Simulation summary

- amorphous TeO2 with one added Ru atom, q = -1 e, Fermi level in mid-gap, arithmetic mean over the global-minimum sites of the cells: DD-PBE0 on r2SCAN geometries (remark: not checked against measurements; a learned potential made the glass) solution energy relative to a free Ru atom -3.66 eV
- ferroelectric o-phase (Pca21) Hf0.5Zr0.5O2 (001) layer between two grounded Ti-terminated TiN (111) contacts, 8 cation planes thick, ordered alloy, rock-salt TiN strained to fit the film, single domain, polarization counted from cubic fluorite, with Sn in place of all the outermost cations at its top interface, polarized toward the top interface: spin-polarized r2SCAN+rVV10 on geometries relaxed without spin (remark: the same calculation in HSE06 missed its lab check; an interface reacted) Schottky barrier for electrons ΦBn (P away from the contact) 1.01 eV, φBn at the interface where P points from the film into the electrode 1.77 eV, depth of the valence-band maximum below the electrode Fermi level (P away from the interface) 3.64 eV, p-type SBH (polarization into the interface) 2.88 eV
- F_O in amorphous In-Ga-Zn-O (In:Ga:Zn = 3:1:1), charge +1, as a fluoride ion, with F bonded to Ga at 1.97 Å, In at 2.29 Å, In at 2.52 Å, In at 2.61 Å: r2SCAN (remark: a learned potential made the glass) largest harmonic vibrational wavenumber with only the defect atoms free to move 372 cm⁻¹, atoms-in-molecules (AIM) charge on that fluorine atom -0.81 e
- 4H-carborundum, Sc–Si complex (ScSi–SiC), 4H polytype, charge 0, spin 1/2, on the quasi-cubic site of C and the quasi-cubic site of Si, about C3v symmetry, nucleus: Sc with 4 C at 2.07 to 2.28 Å and 4 Si at 2.53 to 2.63 Å, part of the defect, 2.53 Å from the atom with the most spin: DD-PBE0 on HSE06 geometries (remark: transition-metal guests' couplings missed their lab check) scandium-45 isotropic hyperfine constant 30.7 MHz, axial anisotropic part b of the scandium-45 hyperfine tensor (A∥ = a + 2b) 26.8 MHz
- adsorbed C2H5 on Rh(111) with preadsorbed PF3 at 3.0 per nm², periodic surface cell of 1.01 square nanometres: rev-vdW-DF2 Bader net charge Q_ads -0.04 e, work function change upon adsorption, ΔΦ -0.24 eV, upper end of the adsorbate's harmonic vibrational spectrum 2983 cm⁻¹
- gaseous OCH3, name: methoxy radical: binary-encounter-Bethe (BEB) theory on G0W0 levels//ωB97X-D3(BJ) (remark: not checked against measurements) electron energy E_max at peak ionization cross section 86 eV
- Ru at the Σ7 (111) twist grain boundary in fcc Cu, 0.86 solute atoms per nm²: r2SCAN (remark: this method missed its lab check; the solute's site lies off the boundary plane) E_seg at the most stable site (reference: most stable site in bulk Cu, negative = bound) 0.02 eV
- SiH3SiHSiH3 adsorbed on Si-terminated CoSi2(111) precovered with 3.4 ethylcyclopentadienyl (EtCp) per nm², periodic surface cell of 1.49 square nanometres: r2SCAN+rVV10//rev-vdW-DF2 (remark: the same calculation in rev-vdW-DF2 missed its lab check on clean surfaces; an adsorbate has partly split; the layer has a lower arrangement that the search missed) energy of formation from SiH4(g) and H2(g) 0.42 eV
- ferroelectric o-phase (Pca21) Hf0.5Zr0.5O2 (001) layer between two grounded Ta-terminated TaN (111) contacts, 8 cation planes thick, ordered alloy, rock-salt TaN strained to fit the film, abrupt single-domain model, polarization counted from cubic fluorite, with 1/2 O removed for each outermost cation at its top interface: TASK on r2SCAN+rVV10 geometries (remark: not checked against measurements; an electrode reconstructed; such voltages were far off in lab checks, mostly with the wrong sign) built-in potential Vbi (n-type Schottky barrier at the top electrode minus that at the bottom, at D = 0) -0.56 V
- orthorhombic ordered Mg0.5Zn0.5O in Pmc21, O-site Cl (ClO), chemically ordered alloy, host site 2a with 2 Mg/2 Zn coordination, d_avg = 1.98 Å: DD-RSH-CAM (remark: a further charge may be stable; this method missed its lab check) most positive stable charge state 1 e, lowest stable defect charge state 0.00 e
- surface reaction SiH3Cl_ad → SiH2Cl_ad + H_ad on Si-terminated MoSi2(112) (tetragonal phase) in the presence of 8.1 coadsorbed Cl per nm², periodic surface cell of 1.24 square nanometres: optB88-vdW//rev-vdW-DF2 (remark: the same calculation in rev-vdW-DF2 missed its lab check on clean surfaces' barriers; the surface itself rearranges; the layer has a lower arrangement that the search missed; the layer rearranges into a higher form than its reference, and a lower one may exist; may include a further rebuilding of the surface) intrinsic activation energy of the surface step, from the adsorbed reactant 1.82 eV
- a 2-atom Sb cluster on monolayer 1T-SnS2, lowest flat-lying form: r2SCAN+rVV10 min. d(Sb–Sb), intracluster 2.72 Å, shortest interatomic distance to S in the surface 2.46 Å, net Bader charge of the cluster 0.67 e, total Hirshfeld spin moment of the cluster 0.0 Bohr magnetons, cluster–substrate binding energy excluding the relaxation of the detached cluster (positive = bound) 0.55 eV
- Al(CH3)2Cl* → Al(CH3)Cl* + CH3* on Al-terminated RuAl(100) with 1.9 PF3 nm⁻² preadsorbed, periodic surface cell of 1.07 square nanometres: harmonic transition-state theory on r2SCAN+rVV10//rev-vdW-DF2 (remark: the same calculation in rev-vdW-DF2 missed its lab check on clean surfaces' barriers; the surface itself rearranges; may be too fast, as any rise to the separated fragments isn't counted) log10 of the reactive uptake coefficient at 300 °C, excluding site blocking by the layer 0.0
- parallel-plate capacitor of wurtzite-type Ga0.67Sc0.33N(0001) with both Ir(111) plates grounded, single-domain ordered-alloy slab with 8 cation planes, minority cations forming zigzag chains, fcc iridium strained to fit the slab, atomically abrupt interfaces: RPBE on r2SCAN+rVV10 geometries (remark: the same calculation in r2SCAN+rVV10 missed its lab check; includes any change in the interface's bonding) change in electron Schottky barrier height on polarization reversal (P away from minus toward the electrode) -0.47 eV
- OH-terminated α-cristobalite SiO2(101) with 4.9 single Si-OH groups per nm², band of the rock of CH2 bonded to C and N (mixed with the rock of CH3 bonded to C; the higher in wavenumber of 2 such; one mode per cell) at the reacting site after the step O-SiMe3* + SiH2(NEt2)2 → O-SiH2(NEt2)* + SiMe3(NEt2) (earlier: SiMe3(NMe2) binds at O-H and loses NMe2 as HNMe2), slab model with a cell area of 1.6 nm²: PBEsol (remark: not checked against measurements; the product may have lower forms) absolute IR intensity A per cell (E-field perpendicular to the surface) 0.5 km/mol
- amorphous Ga2O3, Ga atom (bonded to 4 O; 3.90 Å from the defect) at an O vacancy with one H 3.0 Å away (charge -1; as H on metal; the missing O was bonded to 3 Ga; the metals nearest to the vacant site are Ga at 1.0 Å, Ga at 1.8 Å, Ga at 2.5 Å, Ga at 3.0 Å and Ga at 3.2 Å): LAK on r2SCAN geometries (remark: such values missed their lab check; a learned potential made the glass; metals trap two of the electrons; includes a lasting rearrangement of the glass; the sign means little, as η is near 1) ⁷¹Ga quadrupole coupling C_Q (eQV_zz/h) -12.0 MHz
- tetragonal tantalum monoarsenide in I41md, freestanding 1.17 nm (001) film, asymmetric slab of 8 atomic layers, ordered H adlayer (8.4 atoms/nm²) on the Ta-terminated top surface, 300 K, transport along the lower-conductivity in-plane <100> direction: PBEsol + non-self-consistent spin-orbit coupling on rescaled r2SCAN geometries (remark: not checked against measurements) width-normalized ballistic conductance 4.50 G₀/nm, specific ballistic conductance Gb/A 0.299 ×10¹⁵ S/m², area-normalized ballistic conductance relative to bulk 9.06, σ/σ_bulk in the constant relaxation time approximation with τ = τ_bulk 6.34
- Al_ad on the S-terminated surface of free-standing monolayer WSSe (Janus 2H): rev-vdW-DF2 (remark: depends on the cell's size; not checked against measurements) binding energy of the free neutral atom to the sheet (positive if bound) 1.42 eV
- dissociation of adsorbed ZrF4 into ZrF3* and F* on Al-terminated ZrAl3(110) (D0₂₃ structure): optB88-vdW//rev-vdW-DF2 (remark: this method puts whole depositions too far uphill) surface reaction energy ΔE, each adsorbate in its own cell 0.75 eV
- diamond-cubic Ge in Fd-3m, P on Ge's site next to Sb on Ge's site, at the measured lattice, charge 0, C3v symmetry, local vibrational mode: the only one, 2-fold degenerate: HSE06 harmonic wavenumber for a supercell of 64 lattice sites with single-k-point sampling 394 cm⁻¹
- cubic ordered Mg0.75Cd0.25Te in P-43m, Mg-site Sn (SnMg), alloy with an ordered atomic arrangement: DD-RSH-CAM (remark: spin-orbit coupling matters here, and is left out) E(2+/+) - E_VBM 1.28 eV, E_CBM - E(2+/+) 2.08 eV, E(+/0) - E_VBM 1.62 eV, E_CBM - E(+/0) 1.73 eV
- Re-doped 2H-WSe2 (P63/mmc, 12.5% of W sites substituted, 2.0×10²¹ cm⁻³), bulk van der Waals crystal, ordered neutral dopants, lattice fixed at undoped-host r2SCAN+rVV10 values, mm2 (C2v) site, without spin-orbit coupling: r2SCAN on r2SCAN+rVV10 geometries (remark: not checked against measurements; another form is close in energy, and other methods may prefer it; its carriers are neither clearly free nor bound; the conduction band edge is ill-defined) doping-induced shift of the lowest level of the split conduction band edge -0.690 eV, unfolding weight of the lowest-energy CBM sublevel 29 %, change in energy on doping of the second-lowest level arising from the conduction band edge splitting -0.041 eV, spectral weight of the second-lowest level of the split conduction band edge 18 %, energy shift upon doping of the third-lowest level of the split conduction band minimum 0.228 eV, spectral weight of the third-lowest CBM-derived level 43 %
- distorted form of the adsorbate-free c-TaN(100) surface, surface Ta atom (bonded to 5 N, and to I of the adsorbate; 0.6 Å below the adsorbate-free surface's top heavy atom; one of 2 alike) beside intact adsorbed SiH2I2, adsorbed at a surface density of 0.65 × 10¹⁴ per cm²: r2SCAN ΔSCF on r2SCAN+rVV10 geometries (remark: its lab check passed, but had no case like this; the thin slab distorts; the surface is metastable, as it has a lower form; the slab is probably too thin, so it may be 0.4 eV off; at best metastable, as a reacted form is lower) ΔBE(Ta 4f7/2) vs. the substrate peak -0.15 eV, Ta 4f7/2 initial-state shift vs. the substrate line -0.23 eV, final-state term of ΔEB(Ta 4f7/2) relative to the substrate peak 0.08 eV
- bare Pt(111), reaction W(CO)6 → W(CO)5* + CO* (dissociative adsorption), 1.07 nm² cell: RPBE//r2SCAN+rVV10 (remark: r2SCAN+rVV10 missed its lab check on barriers; its electronic state is in doubt) surface reaction barrier from the adsorbed reactant, E_act 0.10 eV, transition state energy with respect to the isolated reactants 0.04 eV, barrier for the reverse reaction 1.03 eV